Simulation summary

At the r2SCAN meta-GGA level, RbCu2TaTe4 [Ama2] shows a r2SCAN high-frequency relative permittivity of 6.90.